{"compound": "BiCs2Cl5", "space_group": "I4mm", "system": "neutral bismuth vacancy, cell size N_atoms = 32", "method": "r2SCAN", "calculated largest eigenvalue gap in the neighborhood of the Fermi level [eV]": 1.438, "calculated energy of the lowest unoccupied state relative to the highest occupied state [eV]": 0.936}
{"compound": "ThNa2Rb2O4", "space_group": "C2/m", "method": "HSE06", "calculated largest eigenvalue gap in the neighborhood of the Fermi level [eV]": 3.316, "calculated energy of the lowest unoccupied state relative to the highest occupied state [eV]": 3.316}
{"compound": "monoclinic ZnAs2", "system": "silver replacing zinc (site 1 of 2), 1 out of 16", "method": "r2SCAN", "calculated largest eigenvalue gap in the neighborhood of the Fermi level [eV]": 0.303, "calculated energy of the lowest unoccupied state relative to the highest occupied state [eV]": 0.000, "expt.": "undoped ZnAs2 (P21/c): band gap = 0.9 eV (298 K)"}
{"compound": "Ba2ZnReO6", "space_group": "Fm-3m", "system": "Sr substituting for Ba, 1 in 8", "method": "r2SCAN+rVV10", "calculated largest eigenvalue gap in the neighborhood of the Fermi level [eV]": 2.046, "calculated energy of the lowest unoccupied state relative to the highest occupied state [eV]": 0.000}